Calculations on CrTiH5 (Immm) with PBEsol yield a total magnetic moment per atom of 0.39 μ_B/atom.